When MgNiTi2O6 in R3 (at 2.5 GPa) is calculated with vdW-DF-C09, the largest atomic spin magnetic moment is 1.494 μB.
When LaMnO3 in R-3c is calculated with GGA-PBE, the largest atomic spin magnetic moment is 3.280 μB. When LaMnO3 (orthorhombic, Pnma) is measured, the ordered moment is 3.87 μB (for Mn).
When ZnCo3F8 in #10 (under uniaxial strain of +3% in the [010] direction) is calculated with WC, the largest atomic spin magnetic moment is 2.622 μB.
When Ti2NbHfO8 in #89 (-2.4% (100) biaxial strain, out-of-plane dimension fixed) is calculated with GGA-PBEsol, the largest atomic spin magnetic moment is 0.490 μB.
We ran GGA-PBE on Cr9LaSi4 in #140 and found that its largest atomic spin magnetic moment is 0.000 μB.
We ran GGA-PBE on Ni4Sc3Si4 in #71 and found that its largest atomic spin magnetic moment is 0.000 μB.
When an atomically thin sheet of CrVCl6 (biaxially strained in plane by +1.5%) is calculated with GGA-PBE, the largest atomic spin magnetic moment is 2.668 μB.
We ran r²SCAN on SnCrAg4O6 in #182 and found that its largest atomic spin magnetic moment is 2.830 μB.
When Ru2CaSrO6 in #38 (under uniaxial strain of +1.6% in the [001] direction) is calculated with AM05 (remark: doubtful), the largest atomic spin magnetic moment is 0.001 μB.
We ran r²SCAN on Ba2CoMnO5 in Ima2 and found that its largest atomic spin magnetic moment is 3.710 μB.
We ran PBE+U on MnSe in #36 and found that its largest atomic spin magnetic moment is 4.447 μB.
When ZnMnSe2 in #12 (under biaxial strain of -2% in the (001) plane) is calculated with LDA, the largest atomic spin magnetic moment is 4.437 μB.
We ran HSEsol on SnCoCu2Se4 in #42 and found that its largest atomic spin magnetic moment is 2.386 μB.
When Co4CuCdO8 in #216 is calculated with GGA-PBE, the largest atomic spin magnetic moment is 0.168 μB.
We ran PBE+U on TaCr3Ag2O8 in #186 and found that its largest atomic spin magnetic moment is 3.000 μB.
We ran LDA on CeCu2Ge2 in I4/mmm and found that its largest atomic spin magnetic moment is 0.543 μB. Experimentally, it has an ordered moment of 0.74 μB (ThCr2Si2 type, for Ce, incommensurate modulated order, neutron powder diffraction).